DFT results

WHfTe4 (tungsten hafnium telluride) [No. 8] / BEEF-vdW / average DOS within approximately ±0.4 eV of the Fermi level 0.696 states/eV per atom
Cs2AgCuO4 (cesium silver copper oxide) [No. 38] / HISS / calculated smallest direct gap 3.950 eV
Fe-Ni compound Fe4Ni5 [No. 139], (100) face, slab thickness = 7.5 Å / DFT-HSE06 / vacuum work function 4.16 eV
Ni6Zn2C (nickel zinc carbide) [No. 225] / PBEsol+DMFT / largest lasting magnetic moment of any d shell in the paramagnetic regime 0.026 Bohr magnetons / highest instantaneous on-site magnetic moment of the d electrons 0.997 Bohr magnetons / quasiparticle mass renormalization 1.315
Ge2Bi2Te5 [No. 160], aluminum at the germanium position (site 2 of 2), 1 out of 8 / r²SCAN+rVV10 / substitutional energy -0.22 eV
SrYO4 (strontium yttrium oxide) [No. 12] / SevenNet-l3i5 (machine-learned potential) / θD from elastic constants 338.0 K
Cu-Al compound Cu2Al3 [No. 164], lead at the copper position, 1 out of 12 / PBEsol+D3(BJ) / average DOS within approximately ±0.4 eV of the Fermi level 0.296 states/eV per atom
ZrNb3C3 [R3m], (11-20) surface, 7.9 Å film / DFT-r2SCAN / mean NN distance 2.116 Å / height difference between the highest and lowest nuclei in the film 6.705 Å / closest atom–atom distance 1.997 Å
ZnTe (zinc telluride), vanadium at the zinc position, with 12.5% vanadium / DFT-r2SCAN / unit cell dimension a 6.138 Å / average distance from the impurity site to the 4 nearest atoms 2.683 Å / volumetric strain based on volume per atom 1.217 %
Ta4AlSi (tantalum aluminum silicide) [No. 124], neutral vacant silicon site, 24-atom host supercell, chemical potentials taken from the elemental phases / DFT-HSE06 (remark: doubtful: it includes the strain energy of another functional's geometry) / formation enthalpy 3.71 eV
Pb7S2Se2Te3 [No. 2], (110) face, slab thickness = 8.5 Å / DFT-PBEsol / electron affinity (EA) 3.93 eV
Sn2HfZrS6 (tin hafnium zirconium sulfide) [No. 26] / DFT-r2SCAN / E_f -1.30 eV/atom